alpha-quartz SiO2 (P3221), S_O–O_i pair, charge 0, atom: O with 1 Si at 1.63 Å and 1 S at 1.69 Å, 1.7 Å from the defect / PBEsol ΔSCF on r²SCAN geometries (remark: such values missed their lab check) / O 1s core-level shift relative to the perfect crystal -0.07 eV
reduced-density amorphous InGaZnO4 (ρ = 5.24 g cm⁻³), O atom (neighbours Ga at 1.82 Å (which has 3 O), Zn at 1.86 Å (3 O), In at 2.24 Å (5 O); 2.65 Å from the defect) at an O vacancy holding one H (charge +1; as H on metal; the missing O was bonded to 2 Ga and 2 Zn; nearest metals Ga at 1.8 Å, Ga at 1.9 Å, Zn at 2.6 Å, Zn at 3.3 Å and Zn at 3.6 Å) / LAK ΔSCF on r²SCAN geometries (remark: not checked against measurements; a learned potential made the glass; without the cell's charged background, about 0.2 eV higher per unit of positive charge) / O 1s BE shift vs. mean O BE of the defect-free film 0.40 eV
In-Ga-Zn oxide (amorphous, 1:4:1 metal atomic ratio), O atom (of a hydroxyl; neighbours Ga at 1.85 Å (which has 4 O), In at 2.11 Å (5 O); H at 1.020 Å; 1.02 Å from the defect) at interstitial H (charge +1; as a hydroxyl; nearest metals In at 2.4 Å, Ga at 2.5 Å, Ga at 2.6 Å, Ga at 2.8 Å and Ga at 3.0 Å) / HSE06 ΔSCF on r²SCAN geometries (remark: a learned potential made the glass; without the cell's charged background, about 0.2 eV higher per unit of positive charge) / O 1s BE shift vs. mean O BE of the defect-free film 1.19 eV
SiO2 on Si(110), O atom (bonded to 2 Si at 1.59 to 1.72 Å with an angle of 130°; 2.3 Å from the defect's centre; 1.2 Å into the amorphous SiO2 from the interface) at interstitial H (charge -1; 0.1 Å into the Si from the interface) in a stack / HSE06 ΔSCF (remark: atoms' shifts narrowly missed their lab check; one small model of the interface) / defect-induced shift in the O 1s binding energy of the same atom -1.34 eV